Simulation summary

With DFT (PBE), we obtain for Cr3Mn7Al16 in R3m, No. 160 a largest atomic spin magnetic moment of 1.630 μ_B. Calculations on ZnMnSe2 in R3m, No. 160 with DFT (PBE) yield a largest atomic spin magnetic moment of 4.217 μ_B. Calculations on Li5Ag3CrO6 in P63cm, No. 185 with PBE+U yield a largest atomic spin magnetic moment of 1.990 μ_B. Calculations on Sr2WCrO6 in Fmmm, No. 69 with DFT (r2SCAN) yield a largest atomic spin magnetic moment of 2.670 μ_B. With PBE+U, we obtain for AgNiZr2F11 in C2/m a largest atomic spin magnetic moment of 1.860 μ_B. Calculations on CsCl-type NiGa (fixed NiAl cell) with revTPSS yield a largest atomic spin magnetic moment of 0.000 μ_B and a VRH Poisson's ratio of 0.363. Calculations on Sr2CuCrF10 in P-1, No. 2 with DFT (r2SCAN) yield a largest atomic spin magnetic moment of 2.550 μ_B. Calculations on K2CuF4 in Fmmm, No. 69 with DFT (PBEsol) (remark: not the ground state) yield a largest atomic spin magnetic moment of 0.390 μ_B. Calculations on Ba7Co4Ge9 in Fmm2, No. 42 with DFT (PBE) yield a largest atomic spin magnetic moment of 0.990 μ_B. With DFT (PBEsol), we obtain for MnSnO3 in R3c (-4.5% biaxial strain in the (0001) plane) a largest atomic spin magnetic moment of 4.237 μ_B, a total energy per atom referenced to zero strain of 45.84 meV atom⁻¹ and a mean in-plane stress (negative in compression) of -13.54 GPa. With DFT (r2SCAN), we obtain for AgVAs2O7 in P-1, No. 2 a largest atomic spin magnetic moment of 1.860 μ_B. With DFT (PBEsol), we obtain for an ultrathin sheet of FeAu2SiS4 a largest atomic spin magnetic moment of 3.118 μ_B. Calculations on Ba5V5O14 in P-3m1, No. 164 with PBE+U yield a largest atomic spin magnetic moment of 2.410 μ_B. With optB88-vdW, we obtain for Cs4V2S5 in Cm, No. 8 a largest atomic spin magnetic moment of 1.701 μ_B. With PBEsol+D3, we obtain for H12CuSnN2O6 in P-1, No. 2 (+3% biaxial (100) strain at constant perpendicular cell length) a largest atomic spin magnetic moment of 0.573 μ_B. With AM05, we obtain for Mn3ZnSSe3 in Pm a largest atomic spin magnetic moment of 4.340 μ_B.